Calculated properties

Crystal  Case  Theory  Remark  Energy of the transition state relative to the gas-phase reactant [eV]
reaction Mo((CH3)3CN)2(N(CH3)2)2* → Mo((CH3)3CN)(N(CH3)2)2* + (CH3)3CN* on Mo(321) precovered with 7.8 O per nm²  supercell area of 1.67 nm²  rev-vdW-DF2  this method missed its lab check on clean surfaces' barriers  -2.09
(CH3)2NNH2(ads) → CH3N(CH2)NH2(ads) + H(ads) on Me-amd-precovered (2.5 nm⁻²) Ir(111)  1.61 nm² cell, Me-amd: N,N'-dimethylacetamidinate  rev-vdW-DF2  this method missed its lab check on clean surfaces' barriers; any barrier to entering the layer is left out  -0.28
NH3* decomposition to NH2* + H* over Ru(10-15) in the presence of coadsorbed ethylcyclopentadienyl (EtCp) at 1.8 nm⁻²  supercell area of 1.69 nm²  RPBE//rev-vdW-DF2  any barrier to entering the layer is left out  0.68
the reaction RhF6* → RhF5* + F* on Rh(111) precovered with 6.0 NH per nm²  1.01 nm² cell  optB88-vdW//rev-vdW-DF2  the same calculation in rev-vdW-DF2 missed its lab check on clean surfaces' barriers; the layer rearranges into a higher form than its reference, and a lower one may exist; any barrier to entering the layer is left out  -4.34